Mo₃WS₄Se₄ in #6, -3% biaxial strain in the (001) plane, other dimensions held; PBE+D3(BJ) (remark: doubtful); me*: 0.60 m_e
ordered GaP₀.₅As₀.₅ in #160, on the lattice of In2PAs; GFN1-xTB (tight binding) (remark: without LO-TO splitting); highest phonon wavenumber at q = 0 (without LO–TO splitting): 235 cm^-1
Ni₃Pd₃GeSi₂ in #174; PBEsol; cell parameter a: 6.150 Å; unit-cell parameter c: 3.462 Å; ρ: 9.139 g/cm³; nearest-neighbor distance averaged over all atoms: 2.368 Å; min. Si–1NN distance: 2.317 Å; longest Si–neighbour distance in the first coordination sphere: 2.495 Å
SrMgI4 in R-3m; HSE06@PBE; calculated smallest valence-to-conduction band gap at the same k-point: 3.078 eV
Sn₃CuO₄ in #25; r2SCAN+D3(BJ); mean atomic volume: 16.9 Å³ per atom
Ga₂InAlS₆ in #146, +2.4% biaxial strain in the (0001) plane, other dimensions held; PBEsol; nearest-neighbor distance averaged over all atoms: 2.456 Å; min. In–1NN distance: 2.572 Å; longest In–neighbour distance in the first coordination sphere: 2.716 Å
InAu₅ in #25; PBEsol; mean density of states in a window of roughly ±0.4 eV centred on EF: 0.309 states/eV per atom
Ge₅Si₉ in #5, -0.8% biaxial strain in the (001) plane; PBE; mh* (harmonic average over directions): 0.175 m_e; energy relative to the unstrained structure: 1.479 meV atom⁻¹; average in-plane stress (tensile positive): -1.378 GPa
TiSiCSn in #160; vdW-DF-cx (remark: doubtful: it includes the strain energy of another functional's geometry); formation energy from the elements: 0.27 eV per atom
SrIBr in #129, at 1 GPa; LAK; mean atomic volume: 38.1 Å³ per atom
MnPtFe6 in P4/mmm; LDA (remark: doubtful); net spin moment: 0.86 Bohr magnetons per atom
Al₂GaInSb₄ in #111; r2SCAN; calculated electronic band gap: 0.55 eV
Nb₂RuN₃ in #189; PET-OMAD-S (machine-learned potential); formation energy from the elements: -0.55 eV per atom
WMo5N6 in C2/m, -1% uniaxial strain along [010]; PET-OMAD-S (machine-learned potential); energy relative to the unstrained structure: 1.285 meV atom⁻¹; axial stress under uniaxial loading (tensile positive): -4.191 GPa
Al₄Cd in #166; r2SCAN; mean density of states in a window of roughly ±0.2 eV centred on EF: 0.400 states/eV per atom
SnZnCl₆, two-dimensional structure; HSE06@PBE; calculated electronic band gap: 4.54 eV
Mo₄ZrHfN₆ in #149, -0.5% biaxial strain in the (0001) plane; r2SCAN; cell parameter a: 5.034 Å; unit-cell parameter c: 5.766 Å; ρ: 9.681 g/cm³; nearest-neighbor distance averaged over all atoms: 2.193 Å; min. Zr–1NN distance: 2.252 Å; longest Zr–neighbour distance in the first coordination sphere: 2.252 Å
ilmenite SnMgO₃; r2SCAN+rVV10; mean atomic volume: 11.2 Å³ per atom
WSSe, sheet, +3% uniaxial strain in its plane, at right angles to a shortest lattice vector; PET-OMat-S (machine-learned potential); energy relative to the unstrained structure: 9.360 meV atom⁻¹; in-plane uniaxial stress (+ tensile, − compressive): 3.222 N/m
PtSnSe₄, two-dimensional structure, +1% biaxial strain in its plane; PBEsol; energy relative to the unstrained structure: 2.110 meV atom⁻¹; mean in-plane 2D stress (positive = tensile): 0.844 N/m
Co₄LiGe₆ in #121; PBE; net spin moment: 0.00 Bohr magnetons per atom
InGa2P2As in Imm2; PBEsol; mean atomic volume: 22.6 Å³ per atom
InB₇N₈ in #38; rev-vdW-DF2; cell parameter a: 2.595 Å; b-axis length: 13.15 Å; unit-cell parameter c: 9.367 Å; ρ: 3.143 g/cm³; nearest-neighbor distance averaged over all atoms: 1.481 Å
Ta₂SrBa₃O₉ in #164, -4.5% biaxial strain in the (0001) plane; PBEsol; me*: 0.57 m_e